Calculated properties

Calculations on Cs4Au2SbP [Amm2] with DFT-HSE06 yield a calculated band gap of 1.57 eV.

With DFT-r2SCAN, we obtain for PtPdGeSi [Pm] a calculated band gap of 0.00 eV.

Calculations on LaMg2Si2 [P-3m1] with BEEF-vdW yield an elastic constant C33 of 82.61 GPa, an elastic constant C44 of 31.66 GPa, a Poisson's ratio (Hill average) of 0.285, a longitudinal speed of sound in a polycrystal of 5.357 km/s, a transverse speed of sound in a polycrystal of 2.938 km/s and an elastic Debye temperature of 334.6 K.

Calculations on Pt2Ge2TeSe [P2_1] (-1% uniaxial strain along [010]) with PET-OMAD-S (machine-learned potential) yield an energy relative to the unstrained cell of 1.098 meV/atom and a uniaxial stress, positive in tension of -1.816 GPa.